First-principles data

At the MS-B86bl level, Sn3Si6C (space group No. 44) (remark: doubtful: it includes the strain energy of another functional's geometry) shows a formation energy of 0.40 eV/atom.

According to SevenNet-0 (machine-learned potential), Vac_Zn^{0} (site 1 of 2) in CdZn3Te4 (space group No. 25) (32-atom supercell, referenced to the pure elements) has a formation energy of 1.53 eV.

At the GGA-PBEsol level, a (11-20)-oriented ScSH surface (space group No. 187) (3.5 Å thick film) shows a theoretical smallest direct gap of 0.429 eV.

According to SevenNet-0 (machine-learned potential), the (100) surface of Cu2GeSe3 (space group Cmc21) (11.7 Å film) has a surface energy of 0.19 J/m2.